Task: estimate the r2SCAN result for an O atom (bonded to 2 In and 2 Zn; to 2 In and 3 Zn without the defect; 3.31 Å from the defect) at an O vacancy with one H 2.4 Å away (charge -1; as H on metal; the missing O was bonded to 2 In and 2 Zn; the metals nearest to the vacant site are In at 1.8 Å, Zn at 2.2 Å, In at 2.4 Å, Zn at 2.4 Å and Zn at 3.5 Å) in a-InZnO (In:Zn = 1:2) (remark: such values missed their lab check; a learned potential made the glass; it may ionize in a larger cell; metals trap two of the electrons, and in HSE06 such forms are almost never as stable as charge +1).
Answer: nuclear quadrupole coupling constant C_Q of ¹⁷O 3.00 MHz and electric field gradient asymmetry parameter 0.38

Q: What does HSE06 on r2SCAN geometries give for an O atom (bonded to 2 Ga and 1 Zn; 2.66 Å from the defect) at an O vacancy holding two H (charge +2; as one H on metal and a hydroxyl; the missing O was bonded to 2 Ga and 1 Zn; nearest metals Ga at 1.7 Å, Ga at 1.9 Å, Zn at 2.3 Å, Zn at 2.7 Å and Ga at 3.4 Å) in a-GaZnO (Ga:Zn = 1:1) (remark: such values missed their lab check; a learned potential made the glass)?
A: The nuclear quadrupole coupling constant C_Q of ¹⁷O is 4.69 MHz.

Task: estimate the r2SCAN result for an O atom (bonded to 1 In and 2 Ga; 2.84 Å from the defect) at an O vacancy (charge 0; the missing O was bonded to 2 Ga and 1 Zn; nearest metals Ga at 1.6 Å, Ga at 1.9 Å, Zn at 2.6 Å, Ga at 3.0 Å and Ga at 3.1 Å) in amorphous In-Ga-Zn oxide (In:Ga:Zn = 1:2:1) (remark: such values missed their lab check; a learned potential made the glass).
Answer: nuclear quadrupole coupling constant C_Q of ¹⁷O 5.82 MHz and electric field gradient asymmetry parameter 0.56

Task: estimate the r2SCAN with semicore states result for an O atom (bonded to 2 Ga and 1 Zn at 1.84 to 2.10 Å) (the lower in coupling of 2 such) in a-GaZnO (Ga:Zn = 2:1) (undefected host, quenched structure no. 6) (remark: such values missed their lab check; a learned potential made the glass).
Answer: nuclear quadrupole coupling constant C_Q of ¹⁷O 4.02 MHz